Q: What does r²SCAN+rVV10 give for a freestanding HfO₂ membrane with (111) faces and 8 cation layers, derived from the polar oIII polymorph (Pca2_1) (polar axis c, bare) (remark: not checked against measurements; includes the effect of the field from its faces' net charge)?
A: The surface excess stress per side of the slab, parallel to the 7.11 Å cell axis (negative if compressive) is 2.38 N/m, the excess in-plane normal force per unit width per face perpendicular to the 7.11 Å cell edge (positive in tension) is 2.75 N/m and the magnitude of the excess shear stress per face along the 7.11 Å cell edge is 0.07 N/m.